crystal & symmetry & theory & remark & computed band gap Eg [eV] & experiment \\
\hline
La2PtCu4Ge3 & P-4m2 & HSE & - & 0.00 & - \\
Rb5HCl4 & Immm & HSE & - & 4.44 & - \\
lead(II) oxide & Aem2 & HSE & - & 2.56 & PbO (tetragonal, P4/nmm): band gap 1.9 eV (indirect) \\
CePtSn & P-62m & HSE & - & 0.00 & - \\
RuTaO4 & I41md & HSE & - & 1.44 & - \\
LiAgCo2F8 & Cmmm & HSE & - & 0.90 & - \\
iron phosphate-II & - & GW (G0W0 from r2SCAN) & - & 3.42 & - \\
Fe6Ni5Zn & Cmmm & HSE & - & 0.00 & - \\
Na2BeGeSe4 & I-4 & r²SCAN & - & 2.39 & - \\
EuSc2O4 & Fd-3m & HSE & - & 1.66 & - \\
RhPaTe2 & P21/m & r2SCAN+rVV10 & - & 0.33 & - \\
CsBaTiF6 & Imma & r2SCAN+U & - & 1.93 & - \\
NaTl2Br3 & Immm & HSE & - & 3.01 & - \\
Ni5ZnP & P4/mmm & r²SCAN & - & 0.00 & - \\
Rh2GeBi & Pmc21 & r²SCAN & - & 0.00 & - \\
Ta2NbTe4Se2 & P3m1 & HSE & - & 0.00 & - \\
MnHfO4 & P2/c & r2SCAN+U & - & 1.97 & - \\
half-Heusler VCoGe & - & HSE & - & 1.61 & - \\
SmAm4Se5 & R-3m & HSE & 4f levels left out & 0.00 & - \\
SnGe4O9 & C2 & GW (G0W0 from r2SCAN) & - & 5.72 & - \\
SrPd2SbAs & I4/mmm & HSE & - & 0.00 & - \\
Mn3Cr2V(PO4)6 & P1 & HSE & - & 1.44 & - \\
CoMn5(PO4)6 & P1 & HSE & - & 2.03 & - \\
LaAg3(CN)6·3H2O & P63/mcm & r2SCAN+rVV10 & - & 2.46 & - \\
Zr3Pd2PtZn3 & P-62m & r²SCAN & - & 0.00 & - \\
Cs2KBi2Cl9 & P321 & HSE & - & 4.10 & - \\
BaCrAsO6 & P312 & HSE & - & 2.62 & - \\
La3YSn2 & Ibam & r²SCAN & - & 0.00 & - \\
Ba2ZnSn & Fm-3m & HSE & - & 0.11 & - \\
InAs3O9 & Cc & r²SCAN & - & 3.35 & - \\
C32H36AsClNO4Rh & P1 & HSE & - & 4.05 & - \\
La6CrSn2S14 & P1 & HSE & - & 2.09 & - \\